First-principles data

| crystal | symmetry | system | method | remark | result |
|---|---|---|---|---|---|
| wet-etch reaction in which aqueous HF2⁻ breaks the Si-Si bond of silicon modeled as a Si(SiH3)2(OH)-SiH3 cluster | - | 6 further explicit waters, etchant at 1 mol/L, associative path | LC-ωPBE-D3(BJ)/SMD//B3LYP-D4 | this method missed its lab check | Gibbs energy barrier at 25 °C (largest rise from the reactants or any minimum reached first) 101.4 kJ/mol; log10 of the Eyring rate per bond in s⁻¹ (25 °C, 1 mol/L of etchant) -5.0 |
| CH3CO(ads) → CH3(ads) + CO(ads) on Ir(211) | - | - | optB88-vdW//rev-vdW-DF2 | the same calculation in rev-vdW-DF2 missed its lab check | activation barrier from the adsorbed reactant 0.92 eV |
| gas-phase reaction Al(iPr-amd)Cl2 → AlCl2 + iPr-amd | - | iPr-amd: N,N'-diisopropylacetamidinate | optB88-vdW//PBE0-D3(BJ) | not checked against measurements | reaction enthalpy at 298 K 490.7 kJ/mol |
| gaseous Cr(CH2SiMe3)4 (CH2SiMe3 has SMILES C[Si](C)(C)[CH2-]) | - | from the crystal with space group C2/c, 2 formula units per primitive cell, an ordered model of a disordered crystal | r2SCAN on an unrelaxed geometry taken from a crystal | - | energy of the S = 2 state relative to the S = 1 state 147 kJ/mol; energy of the S = 0 state relative to the S = 1 state 160 kJ/mol |
| hexagonal Re2C | No. 194 | - | DFT (PBEsol) | not checked against measurements | squared Drude plasma energy (along a) 25.7 eV²; squared Drude plasma energy (along c) 62.3 eV² |
| bilayer-stepped 4H-SiC(0001), otherwise H-saturated | - | reaction B(CH3)3(g) → B(CH3)2* + CH3* (dissociative adsorption; B(CH3)2 goes to the C atom and CH3 to the Si atom) at an atom of a step's edge and a top atom bonded to it (bare C and bare Si), 2.62 nm² cell | ωB97M-V//r2SCAN+rVV10 | not checked against measurements | adsorption energy before reaction (negative if bound) -0.61 eV; reaction energy (from the separated reactants to the product) -2.69 eV |
| V_O defect in the interface region of a-SiO2 on a-InGaZnO4, interface model 2 | - | 5.4 Å into the amorphous SiO2 from interface 1, total charge 0, reaction: Si-Si + HCl → Si-Cl + H-Si | r2SCAN+rVV10 | one path at one site in one model; may include a change elsewhere in the stack; not checked against measurements | energy of the initial state relative to the neutral site alone and HCl in the gas -0.48 eV; energy of the transition state relative to the neutral site alone and HCl in the gas 1.19 eV; energy of the final state relative to the neutral site alone and HCl in the gas -0.16 eV |
| A15 Mo3Si | No. 223 | r2SCAN structure | DFT (PBEsol) | - | product ρλ of resistivity and mean free path (constant mean free path) 9.69 ×10⁻¹⁶ Ω m² |